Computed values

Task: estimate the DFT-r2SCAN result for tetragonal Al$_{2}$BFe$_{2}$Y (P4/mmm, No. 123).
Answer: cell volume per atom 14.7 Å³/atom

Q: What does DFT-r2SCAN give for monoclinic P$_{6}$Ra$_{3}$Si$_{4}$ (P2$_{1}$/m, No. 11)?
A: The cell volume per atom is 25.5 Å³/atom.